V7CrY8O32 (I-4)
functional: B3LYP
remark: the magnetic order is undecided
largest atomic moment: 0.78 μB
magnetisation: 0.02 T

CdTm3N (Pm-3m)
functional: r²SCAN
density: 10.03 g/cm³
energy above competing phases: -43 meV/atom
states at Fermi level: 0.24 per eV per atom

ordered GeSe0.875S0.125 (P-1)
functional: HSE06
computed band gap with spin-orbit coupling: 1.39 eV

Pb3Sc5 (P6_3/mcm), (10-12) facet
functional: r2SCAN+rVV10
work function: 3.94 eV

ordered ZnSnSb1.5As0.5 (C2), Ga incorporated on the Sn sublattice
functional: a hydrogen-like model (on r2SCAN+rVV10's band mass)
remark: a hydrogen-like estimate
defect's acceptor level, above the valence-band top: 0.02 eV
defect's deepest level, from the nearer band edge: 0.02 eV

Hf3AsN (Cmcm), neutral N-site vacancy, N-rich growth conditions
functional: r²SCAN
formation energy: 3.78 eV

NbZrCF (R3m)
functional: r²SCAN
formation energy: -1.44 eV/atom

NbZr3C4 (R-3m)
functional: r²SCAN
surface energy of the lowest termination of the easiest face: 1.58 J/m²
work function of the lowest termination of the easiest face: 3.68 eV